Ru2ScAs2 (space group Fmmm) by rSCAN -> density of electronic states g(E) within roughly 0.4 eV on either side of the Fermi level 0.415 states/eV per atom